| Crystal | Symmetry | Functional | Remark | Mean electron effective mass [electron masses] |
|---|---|---|---|---|
| Sr2CoH5 | I4mm | mBJ | doubtful | 1.05 |
| Pb2HgZnSe4 | Pm | DFT (r2SCAN) | - | 0.48 |